Simulation summary

Crystal & System & Functional & Remark & Result \\
\hline
α-cristobalite SiO$_2$(101) slab with 4.9 single Si–OH groups per square nanometer of surface & reaction La-O-H* + Zr(NMe2)4 → La-O-Zr(NMe2)3* + HNMe2 (next cycle's ligand exchange; following O-H* + LaCp3 → O-La(C5H5)2* + CpH and then O-La(C5H5)2* + H2O → O-La(C5H5)(OH)* + CpH and then O-La(C5H5)(OH)* + H2O → O-La(OH)2* + CpH; the grafted La is bonded to two O and two OH of the surface), 1.63 nm² cell & transition-state theory on RPBE//r2SCAN+rVV10 & r2SCAN+rVV10 missed its lab check on barriers; a barrierless path may exist; a lower path may exist; other bonds change too; the starting surface has a lower form & log10 of the rate constant of crossing the barrier in s⁻¹ (from the adsorbed state, 100 °C) 5.9; log10 of the rate constant of crossing the barrier in s⁻¹ (from the adsorbed state, 200 °C) 7.2; log10 of the rate constant of crossing the barrier in s⁻¹ (from the adsorbed state, 300 °C) 8.0; log10 of the rate constant of crossing the barrier in s⁻¹ (from the adsorbed state, 400 °C) 8.6 \\
H-terminated Ge(100)-(2×1) (one H per dimer atom) & etch step (*Ge)2Ge(OH)2 + H2O(g) + H2O(g) → (*Ge)Ge(OH)3 + *GeH + H2O(g) (H2O breaking the Ge-Ge back bond, with a second H2O as the proton's relay; once the site has reacted with 1 H2O), 1.28 nm² cell & transition-state theory on HSE06-D3(BJ)//r2SCAN+rVV10 with a ωB97M-V cluster correction & r2SCAN+rVV10 missed its lab check on barriers & log10 of the rate constant of crossing the barrier in s⁻¹ (from the adsorbed state, 25 °C) -27.3; log10 of the rate constant of crossing the barrier in s⁻¹ (from the adsorbed state, 250 °C) -10.5; log10 of the rate constant of crossing the barrier in s⁻¹ (from the adsorbed state, 600 °C) -1.6 \\